DFT results

Ti vacancy in a stack of monoclinic ZrO2(010) between TiN(001) electrodes, in the electrode's outer plane at interface 1, at a site bonded to 5 N + 1 O, 9.2×10¹³ per cm²
functional: r²SCAN
remark: one site in one model
nearest N-N distance spanning the vacancy: 2.93 angstrom